Computed values

Q: What does derived from the RPA on the spins' coupling (on r2SCAN+U's orbitals) give for CsCoO2 (C2/c)?
A: The absolute difference in energy between parallel spins and the best other order by the RPA is 245 meV per magnetic atom.